Calculated properties

## NbS<sub>8</sub>WZr<sub>2</sub> (Imm2, orthorhombic)
HSE06+D3(BJ) results
volume: 19.3 Å³ per atom

## C<sub>4</sub>H<sub>20</sub>Cl<sub>6</sub>Ir<sub>2</sub>O<sub>6</sub> (P-1, triclinic), under uniaxial strain of +3% in the [100] direction
rVV10 results
computed lowest direct band-gap energy E<sub>dir</sub>: 1.943 eV

## N<sub>5</sub>Sc<sub>4</sub>Y (R-3m, rhombohedral), under uniaxial strain of -1% in the [1-100] direction
PBEsol results
volume: 11.7 Å³ per atom

## Al<sub>3</sub>N<sub>2</sub>P (Cmc2<sub>1</sub>, orthorhombic)
vdW-DF-C09 results
remark: doubtful: it includes the strain energy of another functional's geometry
E<sub>form</sub>: -1.25 eV per atom

## BaFeO<sub>6</sub>SrY (F-43m, cubic)
LDA results
computed band-gap energy: 0.19 eV

## Hg<sub>4</sub>SeTe<sub>4</sub>Zn (I-4m2, tetragonal), biaxial ε<sub>∥</sub> = +2%, (001) plane
r2SCAN results
strain component in the direction normal to (001): -2.771 %

## Nb<sub>9</sub>Ta (P4/mmm, tetragonal), biaxial ε<sub>∥</sub> = -1%, (001) plane
PBEsol results
remark: doubtful
E(ε) − E(0): 2.405 meV/atom

## CuPd<sub>2</sub>Sn (P4/mmm, tetragonal)
rev-vdW-DF2 results
second-order elastic constant C<sub>13</sub>: 118.1 GPa
second-order elastic constant C<sub>33</sub>: 184.5 GPa
second-order elastic constant C<sub>44</sub>: 51.76 GPa
ν<sub>VRH</sub>: 0.356
longitudinal acoustic velocity (polycrystalline average): 4.379 km/s
transverse acoustic velocity v<sub>T</sub> in polycrystalline form: 2.071 km/s

## scandium(III) telluride (Sc<sub>2</sub>Te<sub>3</sub>) (Fddd, orthorhombic), pressurized to 1 GPa
r2SCAN results
computed lowest direct band-gap energy E<sub>dir</sub>: 0.258 eV

## Ba2BiVN4 (P4mm), at 4 GPa
rSCAN results
computed band-gap energy: 0.00 eV

## Fe<sub>4</sub>MnNiPd<sub>2</sub> (P4/mmm, tetragonal), under uniaxial strain of -1.2% in the [100] direction
PBEsol results
volume: 12.3 Å³ per atom

## In<sub>3</sub>LiP<sub>2</sub>Te<sub>2</sub> (P-4m2, tetragonal)
vdW-DF3-opt1 results
remark: doubtful: it includes the strain energy of another functional's geometry
E<sub>form</sub>: -0.38 eV per atom

## FePdSe<sub>4</sub> (C2/m, monoclinic), ↑↑↓ spin order
r2SCAN+rVV10 results
magnetization M: 0.13 μ_B/atom

## gadolinium trihydride (GdH<sub>3</sub>) (P6<sub>3</sub>/mmc, hexagonal), biaxial ε<sub>∥</sub> = -1%, (0001) plane
r2SCAN results
D(E) averaged from about 0.2 eV below to about 0.2 eV above E<sub>F</sub>: 0.023 states/eV per atom
spin polarisation near the Fermi level: 83.07 %
max. atomic spin moment m<sub>s</sub>: 6.771 μ_B
E(ε) − E(0): 1.868 meV/atom
mean in-plane normal stress in the tension-positive convention: -2.646 GPa

## Ni7PtSn8 (P-3m1), -2.25% uniaxial strain along [1-100]
HSE06 results
volume: 17.2 Å³ per atom

## Co<sub>6</sub>Ta<sub>7</sub> (R-3m, rhombohedral)
WC results
D(E) averaged from about 0.4 eV below to about 0.4 eV above E<sub>F</sub>: 1.056 states/eV per atom

## CrN<sub>3</sub>NbZr (I4mm, tetragonal)
PBEsol results
second-order elastic constant C<sub>44</sub>: 80.52 GPa
ν<sub>VRH</sub>: 0.286
longitudinal acoustic velocity (polycrystalline average): 7.551 km/s
transverse acoustic velocity v<sub>T</sub> in polycrystalline form: 4.137 km/s
Debye temperature (elastic): 627.3 K

## AsLa<sub>4</sub>PTe<sub>2</sub> (Pmm2, orthorhombic), biaxial ε<sub>∥</sub> = -1%, (001) plane
r2SCAN results
D(E) averaged from about 0.2 eV below to about 0.2 eV above E<sub>F</sub>: 0.348 states/eV per atom
E(ε) − E(0): 2.309 meV/atom
mean in-plane normal stress in the tension-positive convention: -1.225 GPa

## Cd<sub>6</sub>S<sub>2</sub>SeTe<sub>3</sub> (Cm, monoclinic), ε<sub>biax</sub> = +2% in the (001) plane, all other strains zero
HSEsol results
computed band-gap energy: 1.06 eV

## F<sub>6</sub>GaTl (R-3, rhombohedral), lattice fixed to that of InGaF<sub>6</sub>
r2SCAN results
bulk modulus K: 43 GPa

## Pt2S3Te (P-1), at 1 GPa
PBEsol results
volume: 19.2 Å³ per atom

## copper(I) selenide (Cu<sub>2</sub>Se) (P-3m1, trigonal)
r2SCAN results
remark: doubtful
average electron speed at the Fermi level: 4.765 10⁵ m/s

## O<sub>4</sub>Rb<sub>3</sub>Rh (I4/mmm, tetragonal)
SCAN results
remark: doubtful: the run may have ended in a false, metastable or unconverged electronic or spin state
D(E) averaged from about 0.2 eV below to about 0.2 eV above E<sub>F</sub>: 1.465 states/eV per atom
max. atomic spin moment m<sub>s</sub>: 0.001 μ_B

## In5AlN4Sb2 (P3m1)
PET-OMAD-S (machine-learned potential) results
volume: 18.8 Å³ per atom

## Pt<sub>3</sub>Sb<sub>2</sub>Sn (Cmcm, orthorhombic)
PBEsol results
volume: 20.4 Å³ per atom

## Ni3InSn3 (Cm)
PBEsol results
mean bond length between the In site and its 9 nearest neighbours: 2.880 angstrom

## Ga<sub>5</sub>N<sub>4</sub>P (I-4m2, tetragonal), biaxial ε<sub>∥</sub> = +0.5%, (001) plane
r2SCAN results
D(E) averaged from about 0.2 eV below to about 0.2 eV above E<sub>F</sub>: 0.033 states/eV per atom
E(ε) − E(0): 0.409 meV/atom
mean in-plane normal stress in the tension-positive convention: 1.096 GPa

## Cr<sub>4</sub>Ta<sub>5</sub> (I4/mmm, tetragonal), biaxial ε<sub>∥</sub> = -3%, (110) plane
BLYP results
D(E) averaged from about 0.2 eV below to about 0.2 eV above E<sub>F</sub>: 0.788 states/eV per atom

## Co<sub>2</sub>InZr (Fm-3m, cubic)
PBEsol results
volume: 14.8 Å³ per atom

## C<sub>14</sub>H<sub>12</sub>N<sub>2</sub>O<sub>4</sub> (P-1, triclinic), biaxial ε<sub>∥</sub> = -1.6%, (001) plane
HSE06+D3 results
remark: doubtful: the cell may not be fully relaxed
m<sub>e</sub>*: 2.81 m_0

## C<sub>10</sub>H<sub>4</sub>Cl<sub>4</sub>N<sub>2</sub>O<sub>2</sub> (C2/c, monoclinic)
TASK results
computed band-gap energy: 3.25 eV

## BaRb<sub>2</sub>S<sub>4</sub>Zn<sub>2</sub> (P1, triclinic)
PET-MAD-S 1.6 (machine-learned potential) results
E<sub>form</sub>: -1.44 eV per atom